Simulation summary

PBEsol+DMFT gives Mn3Ag11 (C2/m) a largest local d moment surviving at long times in the paramagnet of 3.843 Bohr magnetons and a maximum instantaneous local moment of a d shell of 3.916 Bohr magnetons.
SevenNet-l3i5 (machine-learned potential) predicts that Fe₄Ni₂GaPb (P4̄m2) has a volume of 13.0 Å3/atom.
AM05 predicts that AuSbO2 (R-3m) (-3% biaxial strain in the (0001) plane) (remark: doubtful: the gap is so narrow that the bands may be crossed or inverted) has a calculated lowest direct band-gap energy E_dir of 1.526 eV.
rVV10 predicts that Sn2ReS3Se3 (Cm) has a N(E) within ~0.2 eV of EF of 0.404 states/eV per atom.
rMS-RPBEl predicts that ZrNi₂In₅ (I4/mmm) (remark: doubtful: it includes the strain energy of another functional's geometry) has a ΔEf of -0.21 eV atom⁻¹.
r2SCAN gives PbRhF6 (R-3m) a lattice parameter along the a axis of 7.248 Å, a unit-cell edge length c of 7.018 Å, a mass per unit volume of 6.617 g/cc and a mean nearest-neighbour distance of 2.013 Å.
r2SCAN-L predicts that MgNi₂TaO₆ (R3) has a magnetic moment of 0.30 Bohr magnetons per atom.
LDA predicts that Yb₂Co₃NiSi₄ (C222) (remark: doubtful: it includes the strain energy of another functional's geometry) has a ΔEf of -0.81 eV atom⁻¹.
r2SCAN+rVV10 gives ruthenium(III) iodide (C2/m) a lattice parameter along the a axis of 6.838 Å, a b of 11.85 Å, a unit-cell edge length c of 6.815 Å, a mass per unit volume of 6.127 g/cc, a mean nearest-neighbour distance of 2.676 Å and a lattice parameter β (conventional cell) of 108.9 °. Experiment gives RuI3 (hexagonal, P63/mcm) a density of 6 g/cm³ (298 K).
MACE-MPA-0 (machine-learned potential) gives Hf₈Ru₃Zn (P4/mmm) an elastic stiffness constant C44 of 56.75 GPa, a polycrystalline Poisson's ratio ν (Hill average) of 0.328, an aggregate compressional wave velocity VP of 4.162 km/s, a S-wave velocity of the polycrystalline material of 2.106 km/s and a Debye temperature ΘD from the average sound velocity of 263.7 K.
r2SCAN gives cesium hexafluororhenate(IV) (P3̄m1) a lowest photon energy hν with α ≥ 10 μm⁻¹ of 6.390 eV, a spectral reflectance at 589 nm of 5.486 %, a real refractive index (589 nm) of 1.612, an extinction coefficient k at 589 nm of 0.000, a real refractive index (193 nm) of 2.195 and an extinction coefficient k at 193 nm of 0.180.
AM05 predicts that ordered SrMg₀.₂₅Zn₀.₇₅ (I4/mmm) (remark: doubtful: it includes the strain energy of another functional's geometry) has a ΔE relative to the P4/mmm configuration of -3.202 meV atom⁻¹.